Computed values

## amorphous mixed oxide of indium, gallium and zinc in the atomic proportions 3:2:1, O atom (bonded to 3 In; 2.97 Å from the defect) at an O vacancy (charge 0; the missing O was bonded to 1 In, 1 Ga and 1 Zn; nearest metals Zn at 1.5 Å, Ga at 1.7 Å, In at 2.5 Å, In at 3.1 Å and Ga at 3.4 Å)
r2SCAN results
remark: not checked against measurements; a learned potential made the glass; with the core hole its sign may differ
initial-state O 1s binding-energy shift (relative to its element's mean in the defect-free film): -0.07 eV
initial-state O 1s binding-energy shift (relative to the same atom without the defect): 0.12 eV

## amorphous In-Ga oxide (In:Ga = 1:2), O atom (bonded to 1 In and 2 Ga; 3.35 Å from the defect) at an O vacancy (charge +2; the missing O was bonded to 3 Ga; nearest metals Ga at 2.0 Å, Ga at 2.1 Å, Ga at 2.2 Å, In at 3.2 Å and Ga at 3.7 Å)
r2SCAN results
remark: not checked against measurements; a learned potential made the glass; includes a lasting rearrangement of the glass; without the cell's charged background, about 0.2 eV higher per unit of positive charge; with the core hole its sign may differ
initial-state O 1s binding-energy shift (relative to its element's mean in the defect-free film): 0.23 eV
initial-state O 1s binding-energy shift (relative to the same atom without the defect): 0.06 eV